{"formula": "ruthenium at the Σ5 (310)[001] symmetric tilt grain boundary in fcc iridium", "case": "most stable solute configuration, Γ = 1/0.94 atoms/nm²", "xc": "DFT (r2SCAN)", "solute-to-nearest-Ir distance for the Ru solute [angstrom]": 2.63, "Bader partial charge of the Ru impurity atom [e]": 0.42, "ruthenium solute atomic volume from Voronoi analysis [Å3]": 14.0}